DFT results

[r2SCAN] CrMn2SSe3 (#8), at 300 kelvin: median free path (heat carriers) = 11 nm, median speed (heat carriers) = 2.1 km/s, median lifetime (heat carriers) = 4.9 ps
[HSE06] Nd2O2Te (I4/mmm), electrons: Seebeck coefficient at 300 K (doping 1e+18 per cm³) = -705 μV/K, Seebeck coefficient at 300 K (doping 1e+19 per cm³) = -507 μV/K, Seebeck coefficient at 300 K (doping 1e+20 per cm³) = -307 μV/K, Seebeck coefficient at 300 K (doping 1e+21 per cm³) = -99 μV/K
[r2SCAN] FO3PRb2 (#62): rms displacement at 298 K (Rb, a) = 0.141 Å, rms displacement at 298 K (Rb, b) = 0.157 Å, rms displacement at 298 K (Rb, c) = 0.141 Å, rms displacement at 298 K (P, a) = 0.113 Å, rms displacement at 298 K (P, b) = 0.122 Å, rms displacement at 298 K (P, c) = 0.113 Å
[r2SCAN] MgO2 (Pa-3), at 300 K: median free path (heat carriers) = 35 nm, median speed (heat carriers) = 4.6 km/s, median lifetime (heat carriers) = 8.5 ps